Compound & Space group & System & Functional & Remark & Result \\
\hline
F⁻-induced Si–N scission of Si(OSiH3)2(NH2)-NHSiH3 (SiON cluster model) in water & - & 3 further explicit waters, etchant at 1 mol/L, associative path & LC-ωPBE-D3(BJ)/SMD//B3LYP-D4 & this method missed its lab check & Gibbs energy change ΔG for forming the prereaction complex from the separated reactants at 25 °C 35.4 kJ mol⁻¹; G_rel of the 1st TS (forming Si–F bond, 25 °C, zero at separated reactants) 48.7 kJ mol⁻¹; G(first intermediate, adduct) − G(separated reactants) at 25 °C 34.2 kJ mol⁻¹; relative free energy of the second transition structure (H transfer) at 25 °C, with the sum of the isolated reactants set to zero 53.5 kJ mol⁻¹; relative Gibbs energy of the adduct INT2 (25 °C, separated reactants as zero) 48.5 kJ mol⁻¹; relative Gibbs energy of TS3 at 25 °C (Si-O bond formation and H transfer, separated reactants = 0) 89.3 kJ mol⁻¹ \\
MgO & Fm-3m & Mg PKA, bonded to 6 O, 184-atom cell at 0 K, kicked about 3° off [110], 43° from pointing at a bonded neighbour, on a line that passes 0.1 Å from the Mg atom 3.0 Å ahead, one trajectory after a recoil of 35.7 eV & r²SCAN molecular dynamics & - & recoil atom kinetic energy after 3.34 fs 33.50 eV; recoil atom kinetic energy after 4.69 fs 31.21 eV; recoil atom kinetic energy after 6.76 fs 26.52 eV; recoil atom kinetic energy after 10.54 fs 17.00 eV; recoil atom kinetic energy after 15.17 fs 3.56 eV; recoil atom kinetic energy after 23.27 fs 0.22 eV \\
MoF6 adsorbed on fluorinated monoclinic HfO2(-111), with 18.3 F per nm² & - & coverage 0.76 per nm², intact & RPBE-D3//r²SCAN+rVV10 & not checked against measurements; the surface is metastable, as it has a lower form; a bond of the surface opens & adsorption energy (negative if bound) -0.21 eV \\
Co & P6_3/mmc & (0001) cleavage through a layer of substitutional Ni on Co sites, 4.78 Ni per nm² or 1 per 4 primitive cells of the plane, neutral cell, cut between atomic planes 1.98 Å apart & r²SCAN on rescaled PBEsol geometries & not checked against measurements & W_sep(with Ni) − W_sep(pure) per Ni atom for rigid cleavage -0.01 eV; σ_max of the rigid traction–separation curve (estimated at the PBEsol peak position) 34.0 GPa; relative change in cohesive strength vs. the pure crystal (estimated at the separation where the PBEsol traction peaks) -2.2 % \\